Computed values

Formula  System  Functional  Ground-state q_Bader(Pt) [e]
bare Ir(111) surface  Pt atom (bonded to 6 C) of intact adsorbed Pt(MeCp)Me3, coverage 0.98 per nm²  r2SCAN on r2SCAN+rVV10 geometries  0.50